Computed values

| crystal | space group | system | theory | remark | result |
|---|---|---|---|---|---|
| CaCu2In | Pmma | neutral O interstitial, 32-atom cell, from the pure elements | HSE06 | doubtful: it includes the strain energy of another functional's geometry | defect formation energy -2.86 eV |
| Cu2Co | No. 187 | (11-20) facet, 7.4 Å thick film | r2SCAN+rVV10 | - | net moment 0.61 μB per atom |
| U2SbN2 | No. 139 | - | HISS | - | net moment 0.63 μB per atom |
| PbSn2CdTe4 | Pmmm | - | SG4 | - | volume 30.2 Å³ per atom |
| CuNi3 | No. 44 | (100) facet, 7.4 Å thick film | HSE06 | - | calculated band gap 0.00 eV |
| CdZn3Hg2S2Se4 | No. 1 | - | PET-OMat-S+D3(BJ) (machine-learned potential) | - | bulk modulus 58 GPa |
| MoV2 | No. 139 | (110) facet, 12.8 Å thick film | WC | doubtful: it includes the strain energy of another functional's geometry | surface energy 2.77 J/m² |
| NiPt2Fe | No. 119 | (100) facet, 9.3 Å thick film | r2SCAN+rVV10 | - | calculated band gap 0.00 eV |
| GaCr4Nb | No. 216 | point defect Si_Ga, sublattice concentration 1/4 | r2SCAN | - | substitution energy -0.20 eV |
| Ag5Pt7 | No. 12 | (001) facet, 6.9 Å thick film | HSE06 | - | calculated band gap 0.00 eV |
| WNb2S5Se | No. 8 | neutral point defect V_Nb, 36-atom supercell, referenced to the pure elements | rVV10 | - | defect formation energy 5.66 eV |
| Ga3PtSr | No. 107 | point defect Au_Pt, sublattice concentration 1/5 | rev-vdW-DF2 | - | density of states within about 0.4 eV of the Fermi level 0.419 states/eV per atom |
| Al4Pd5Mg | No. 123 | - | PET-MAD-S 1.6 (machine-learned potential) | - | elastic constant C44 83.54 GPa; Poisson's ratio (Hill average) 0.331; longitudinal speed of sound in a polycrystal 5.041 km/s; transverse speed of sound in a polycrystal 2.535 km/s; elastic Debye temperature 346.6 K |
| TlSr | No. 221 | (110) facet, 8.5 Å thick film | PBEsol | - | surface energy 0.59 J/m² |
| VMoS4 | - | point defect I_S (next to 2 Mo and 1 V) in a sheet, sublattice concentration 1/24 | PBEsol | - | density of states within about 0.4 eV of the Fermi level 0.483 states/eV per atom |
| CdPb2SeTe2 | No. 156 | (11-20) facet, 4.4 Å thick film | BLYP | - | ionization potential 4.65 eV |
| W3P2N | No. 155 | - | PBEsol | - | bulk modulus 284 GPa |
| PtTiSi | No. 62 | neutral point defect Li_i, 24-atom supercell | r2SCAN | doubtful: the moment doesn't fit the electron count, so bands are partly filled on this k-mesh | net spin moment of the cell 0.756 μB; largest spin moment on one atom 0.309 μB |
| CaBa8 | No. 139 | (001) facet, 9.4 Å thick film | r2SCAN+SOC | - | density of states within about 0.2 eV of the Fermi level 1.527 states/eV per atom |
| Ga3P2As | No. 9 | (010) facet, 11.7 Å thick film | HISS | - | ionization potential 5.90 eV |
| LuLiTe2 | No. 164 | (11-20) facet, 8.4 Å thick film | HSEsol | - | calculated smallest direct gap 2.460 eV |
| GdPd2In | Fm-3m | (110) surface, 4.8 Å film | r2SCAN | - | work function 3.10 eV |
| ordered YAs0.5Sb0.5 | No. 194 | (11-20) facet, 8.3 Å thick film | r2SCAN | - | surface energy 1.12 J/m² |
| MoPt3 | Pmmm | Ni substituting for Pt (next to 4 Mo and 8 Pt), 8.33% Ni | HSE06 | doubtful: the cells may differ in a second way, such as a distortion that only some of them made, so their differences needn't come from the stated change | density of states within about 0.4 eV of the Fermi level 0.554 states/eV per atom |
| V3Te2 | No. 139 | neutral point defect Va_Te, 25-atom cell, Te-rich growth conditions | HSE06+D3(BJ) | doubtful: it includes the strain energy of another functional's geometry | defect formation energy 2.00 eV |
| ilmenite-type calcium tin oxide | - | point defect Hf_Ca, sublattice concentration 1/6 | LDA | doubtful: it includes the strain energy of another functional's geometry | substitution energy 0.17 eV |
| Al2PdFe | No. 123 | (110) facet, 8.3 Å thick film | PBEsol | - | mean distance to the nearest neighbour 2.490 Å; distance between the film's outermost nuclei 6.353 Å; shortest distance between two atoms 2.429 Å |
| CuO2Br | - | (11-20) film, thickness t ≈ 9 Å (ordered-cell indices), Ag substitution at the outermost Cu sites | PBEsol | - | work function 5.46 eV |
| CaLiSb | No. 62 | (001) facet, 4.1 Å thick film | HSE06 | - | electron affinity 1.89 eV |
| Ga2Zn2MgBa | No. 164 | neutral point defect V_Ga, 24-atom supercell | PBEsol | - | density of states within about 0.4 eV of the Fermi level 0.452 states/eV per atom |
| silver metavanadate (AgVO3) | No. 1 | point defect Hg_Ag (site 2 of 4), sublattice concentration 1/8 | PBEsol | doubtful: it relaxed to a cell whose proportions differ from the given one's by over 8% | net spin moment of the cell 0.999 μB; largest spin moment on one atom 0.166 μB |
| La6CN2 | No. 2 | (110) facet, 12.4 Å thick film | HISS | doubtful: the cells may differ in a second way, such as a distortion that only some of them made, so their differences needn't come from the stated change | work function 2.59 eV |